Computed values

| crystal | symmetry | system | method | remark | result |
|---|---|---|---|---|---|
| KLaTi₂O₆ | #44 | - | BEEF-vdW | - | hole conductivity effective mass (directional harmonic mean) 2.617 m0 |
| BaNiRhGe₂ | #119 | - | r2SCAN | - | electron-phonon resistivity at 300 K 44.7 μΩ·cm |
| Ga₂Al₂Te₃S₃ | #8 | - | DD-PBE0 | - | calculated bandgap 1.65 eV |
| ordered In₀.₈Al₀.₂P | #44 | - | MS-PBEl | - | volume per atom 25.0 Å³/atom |
| Ba₂CuO₃ | #71 | -0.75% (001) biaxial strain | OFR2 | - | calculated bandgap 0.00 eV |
| Sc₂NiZn | #123 | - | AM05 | - | volume per atom 16.7 Å³/atom |
| Nb3Mo2 | I4/mmm | - | r2SCAN+D3(BJ) | - | formation energy from the elements -0.12 eV per atom |
| SnHgSeTe | #187 | - | v2-sregTM | - | density of states N(E) averaged over approximately EF ± 0.2 eV 0.162 states/eV per atom |
| Pb₄Se₂STe | #8 | +2% [001] uniaxial strain, lateral dimensions fixed | PBEsol | - | wavenumber of the lowest-lying optical phonon at the Brillouin zone centre (negative if imaginary) 15.22 1/cm |
| MoCu₂Al | #10 | - | PBEsol | - | volume per atom 13.4 Å³/atom |
| WAlO₄ | #14 | - | PET-OMAD-S (machine-learned potential) | - | elastic Debye temperature θD 601.4 K |
| BaSr₂CaS₄ | #10 | - | r2SCAN | - | mean bond length between the S site and its 6 nearest neighbours 3.036 Å |
| Na₂AsPS₄ | #1 | uniaxially strained by +2% along [001] | r2SCAN | - | a-axis length 5.598 Å; unit-cell parameter b 5.765 Å; lattice parameter c 6.964 Å; crystallographic density Dx 2.468 g cm⁻³; average nearest-neighbor distance ⟨dNN⟩ 2.312 Å; shortest As–X distance (X in the first shell) 2.176 Å |
| MgYPdRh | #216 | - | PBEsol | - | average vF 4.584 10⁵ m/s |
| Ti₃V₃C₂N₄ | #156 | - | PBEsol | - | elastic constant C33 563.3 GPa; elastic constant C44 219.0 GPa; Hill-averaged Poisson ratio 0.231; isotropic aggregate VP 10.03 km s⁻¹; transverse acoustic velocity vT in polycrystalline form 5.936 km s⁻¹; elastic Debye temperature θD 941.1 K |
| LuSb₂O₄Cl | #123 | +2.4% (100) biaxial strain | MACE-MPA-0 (machine-learned potential) | - | strain energy 6.997 meV per atom; avg. in-plane stress (+ = tension) 3.009 GPa |
| RbErTe₂ | #166 | - | HISS | doubtful | calculated bandgap 2.31 eV |
| CaPbCdO₂Br₂ | #8 | - | vdW-DF-C09 | - | volume per atom 21.3 Å³/atom |
| La2Rh4NiPtB2 | I4/mmm | - | SevenNet-l3i5 (machine-learned potential) | - | volume per atom 15.6 Å³/atom |
| CsBe4P3 | P4/mmm | - | GAM | - | hole conductivity effective mass (directional harmonic mean) 0.278 m0; modulus of rigidity (Hill average) 39.76 GPa; Hill-averaged Young's modulus 95.65 GPa; elastic constant C11 151.7 GPa; elastic constant C12 1.45 GPa |
| ScPt₂Al | #194 | at the lattice parameters of ScPt₂Sn | PBEsol | - | electron-phonon resistivity at 300 K 27.2 μΩ·cm |
| RbLi₂BiBr₃Cl₃ | #1 | -1% (100) biaxial strain | r2SCAN+D3(BJ) | - | average high-frequency dielectric constant 2.953; direction-averaged n(0) 1.718 |
| CaAu2 | Imma | on the lattice of CaZn2 | PBEsol | - | calculated bandgap 0.00 eV |
| RbKPdBr₂Cl₂ | #10 | - | PET-MAD-S 1.6 (machine-learned potential) | - | transverse acoustic velocity vT in polycrystalline form 1.512 km s⁻¹; elastic Debye temperature θD 156.2 K |
| Ga₃B₂NSb₄ | #160 | - | r2SCAN | doubtful: the result may have an error that comes from the set-up or the analysis | average distance from the Sb site to its first coordination shell 2.361 Å |
| CdAl2SeTe3 | P1 | - | MACE-MPA-0 (machine-learned potential) | without LO-TO splitting | ω_max(Γ) 324 1/cm |
| Mg₂CdZn₃Te₆ | #156 | - | PBEsol | without LO-TO splitting | ω_max(Γ) 286 1/cm |
| MgHfO₃ | #148 | at the lattice parameters of CdHfO₃ | r2SCAN | - | average nearest-neighbor distance ⟨dNN⟩ 2.106 Å; mean bond length between the Mg site and its 6 nearest neighbours 2.283 Å |
| MgPt₂Al | #139 | - | PBEsol | - | density of states N(E) averaged over approximately EF ± 0.2 eV 0.236 states/eV per atom; average vF 10.02 10⁵ m/s; modulus of rigidity (Hill average) 68.45 GPa; Hill-averaged Young's modulus 181.4 GPa; elastic constant C11 235.7 GPa; elastic constant C12 141.2 GPa |
| SrZn₄Pd | #187 | - | r2SCAN | - | density of states N(E) averaged over approximately EF ± 0.4 eV 0.469 states/eV per atom; highest Γ-point phonon frequency of the simulation cell 203.3 1/cm; ΔE_mix vs. P6/mmm SrZn₅ and P6/mmm SrPd₅ -114.0 meV per atom |
| LaNbS₄ | #13 | - | PBEsol | - | incompressibility 72 GPa |
| TaRuAl | #74 | - | optPBE-vdW | - | volume per atom 15.5 Å³/atom |